HISS predicts that a near-interface Ge vacancy in GeO₂/Ge(001) (2.1 Å into the Ge from interface 1, at a site bonded to 4 Ge) (remark: one site in one model; the defect moves or rebonds away from this site; includes a wider rearrangement of the stack; not converged with the cell's size; the same calculation in HSE06 missed its lab check) has a transition level above valence band of Ge (0/-1) of 0.40 eV and a transition level above valence band of Ge (-1/-2) of 0.74 eV.